At the OFR2 level, TaCoRu [#74] (remark: doubtful: it includes the strain energy of another functional's geometry) shows an energy of mixing from TaCo2 and TaRu2 in the Fd-3m structure of -8.358 meV/atom.
According to DFT (PBEsol), Ta2Co3Ru [#166] (remark: doubtful: the cell and its end members may not have kept one structure) has an energy of mixing from TaCo2 and TaRu2 in the Fd-3m structure of -3.624 meV/atom.